- CuAl2-type FeGe<sub>2</sub>, biaxial ε<sub>∥</sub> = +0.8%, (110) plane: OFR2 magnetic moment 0.46 μ_B/atom
- Cu<sub>9</sub>SnRh<sub>2</sub> (Immm): SG4 ΔE<sub>f</sub> 0.01 eV/atom